With r2SCAN, we obtain for SrAu3Ge (space group P4/nmm) a ρ of 11.27 g/cm³, a decomposition energy ΔEd (compound minus competing phases) of -21 meV/atom, a cohesive energy of 3.73 eV per atom and a DOS(EF) of 0.43 per eV per atom.